formula; symmetry; method; theoretical direct band gap [eV]
SrSn2Te3; Immm; HSE06; 1.098